We ran r2SCAN+rVV10 on Pb3Bi2Se6 (R-3m) and found that its hole eff. mass (directional harmonic avg.) is 0.325 m₀. When ZnSiN2 (zinc silicon nitride) (I-42d, no. 122) is calculated with WC, the hole eff. mass (directional harmonic avg.) is 1.162 m₀. We ran PBEsol on Cd2AsP3 (C2, no. 5) (remark: doubtful) and found that its hole eff. mass (directional harmonic avg.) is 0.657 m₀. When CdMg3ZnS2Te3 (Cm) is calculated with PBEsol, the hole eff. mass (directional harmonic avg.) is 0.608 m₀, the modulus of rigidity (Hill average) is 15.72 GPa, the VRH Young's modulus is 42.34 GPa, the highest zone-center phonon frequency of the computed cell is 343.9 cm^-1, the energy of mixing ΔE_mix (reference states: CdZn4S2Te3 and CdMg4S2Te3, both in space group Cm) is 35.55 meV per atom and the VRH Poisson's ratio is 0.347. We ran revTPSS on Al4P3As (P-4m2, no. 115) and found that its hole eff. mass (directional harmonic avg.) is 0.351 m₀. We ran LDA on Ag2MgSiS3Se (Cm, no. 8) (remark: doubtful) and found that its hole eff. mass (directional harmonic avg.) is 0.856 m₀. When the magnesium zinc oxide Mg4ZnO5 (I4/m, no. 87) is calculated with LDA (VWN) (remark: doubtful), the hole eff. mass (directional harmonic avg.) is 2.375 m₀. When Ag2AlGaSSe3 (P1, no. 1) is calculated with PBEsol, the hole eff. mass (directional harmonic avg.) is 0.306 m₀, the modulus of rigidity (Hill average) is 17.54 GPa, the VRH Young's modulus is 46.83 GPa, the VRH Poisson's ratio is 0.335 and the polycrystalline P-wave velocity is 3.684 km s⁻¹. When the silver bismuth gallium selenide Ag2BiGaSe4 (I-4, no. 82) is calculated with r2SCAN, the hole eff. mass (directional harmonic avg.) is 0.614 m₀. We ran r2SCAN on RbK2I3 (P-3m1) and found that its hole eff. mass (directional harmonic avg.) is 1.148 m₀. When CsBrF2 (R-3m, no. 166) is calculated with vdW-DF-cx, the hole eff. mass (directional harmonic avg.) is 2.362 m₀, the modulus of rigidity (Hill average) is 11.45 GPa, the VRH Young's modulus is 28.91 GPa, the C11 is 32.17 GPa and the C12 is 10.97 GPa. When the indium gallium molybdenum oxide InGaMo2O8 (P-3m1, no. 164) is calculated with PBEsol (remark: doubtful), the hole eff. mass (directional harmonic avg.) is 1.940 m₀. We ran PBEsol on Cs2Au2Zn2TeSe3 (Cm, no. 8) and found that its hole eff. mass (directional harmonic avg.) is 0.611 m₀, its modulus of rigidity (Hill average) is 8.20 GPa, its VRH Young's modulus is 21.78 GPa, its highest zone-center phonon frequency of the computed cell is 227.8 cm^-1, its energy of mixing ΔE_mix (reference states: CsAuZnSe2 and CsAuZnTe2, both in space group Cmme) is 3.646 meV per atom and its VRH Poisson's ratio is 0.328. When the strontium tin lead oxide Sr2SnPbO6 (Cm, no. 8) is calculated with PBEsol (remark: doubtful), the hole eff. mass (directional harmonic avg.) is 1.840 m₀. We ran PBEsol on LiClF2 (C2/m, no. 12) and found that its hole eff. mass (directional harmonic avg.) is 1.339 m₀. We ran r2SCAN on AlNbO4 (aluminum orthoniobate) (I-4m2, no. 119) and found that its hole eff. mass (directional harmonic avg.) is 2.851 m₀. We ran r2SCAN on LiCuInAlTe4 (I-4, no. 82) and found that its hole eff. mass (directional harmonic avg.) is 0.469 m₀, its highest zone-center phonon frequency of the computed cell is 356.4 cm^-1 and its energy of mixing ΔE_mix (reference states: Cu2InAlTe4 and Li2InAlTe4, both in space group I-4) is 10.62 meV per atom. When KRb3Sr4BiAs3 (I4mm) is calculated with r2SCAN, the hole eff. mass (directional harmonic avg.) is 0.982 m₀, the highest zone-center phonon frequency of the computed cell is 162.0 cm^-1 and the energy of mixing ΔE_mix (reference states: KRb3Sr4Bi4 and KRb3Sr4As4, both in space group I4mm) is 9.527 meV per atom. When the rubidium potassium oxide Rb3KO2 (P-4m2, no. 115) is calculated with PBEsol, the hole eff. mass (directional harmonic avg.) is 3.038 m₀, the modulus of rigidity (Hill average) is 9.92 GPa, the VRH Young's modulus is 26.63 GPa, the C11 is 41.63 GPa and the C12 is 32.37 GPa. We ran PBEsol+D3(BJ) on In3TeS2 (C2/m, no. 12) and found that its hole eff. mass (directional harmonic avg.) is 0.185 m₀ and its energy of mixing ΔE_mix (reference states: InTe and InS, both in space group R-3m) is 14.84 meV per atom. When Sc3SbSe2Te4 (R3m) is calculated with rVV10, the hole eff. mass (directional harmonic avg.) is 0.539 m₀. When La2YAlO6 (R-3) is calculated with PBEsol, the hole eff. mass (directional harmonic avg.) is 1.396 m₀, the modulus of rigidity (Hill average) is 51.52 GPa, the VRH Young's modulus is 139.1 GPa, the C11 is 270.4 GPa and the C12 is 119.3 GPa. When the lead hafnium titanium oxide Pb2HfTiO6 (Imm2, no. 44) is calculated with PBEsol+U, the hole eff. mass (directional harmonic avg.) is 1.170 m₀. We ran r2SCAN+D3(BJ)-ATM on Ge2SSe3 (C2, no. 5) and found that its hole eff. mass (directional harmonic avg.) is 0.508 m₀.